Simulation summary

compound & symmetry & system & method & remark & ²⁷Al Fermi contact coupling A$_{iso}$ [MHz] & ²⁷Al dipolar hyperfine coupling b (A$_{∥}$ = a$_{iso}$ + 2b) [MHz] \\
\hline
wurtzite AlN & P6$_{3}$mc & pair made of an yttrium-for-aluminum substitution and a vacant aluminum site ($\mathrm{Y_{Al}}$–$\mathrm{Va_{Al}}$), charge -1, spin 1, about Cs symmetry, nucleus: Al with 4 N at 1.86 to 1.89 Å, 1.86 Å from the atom with the most spin, mean of 2 alike & HSE & the isotropic part lacks core polarization & -14.1 & 0.44 \\